DFT results

Within r2SCAN+U, InNpO4 (Cmmm) is found to have an average Bader charge of In of 2.03 e, an average Bader charge of Np of 2.74 e and an average Bader charge of O of -1.19 e.
C2H4N5NaO6 (C2/c) was studied in r2SCAN+rVV10, where its average Bader charge of Na equals 0.90 e, its average Bader charge of C equals 1.43 e, its average Bader charge of O equals -0.73 e, its average Bader charge of N equals -0.37 e and its average Bader charge of H equals 0.62 e.
In₄AgPdSr₂ (Amm2) was studied in r2SCAN, where its average Bader charge of Sr equals 1.36 e, its average Bader charge of Pd equals -1.04 e, its average Bader charge of Ag equals -0.82 e and its average Bader charge of In equals -0.21 e.
Within r2SCAN, SnRhMg₃ (Cmcm) is found to have an average Bader charge of Mg of 1.50 e, an average Bader charge of Rh of -3.11 e and an average Bader charge of Sn of -1.39 e.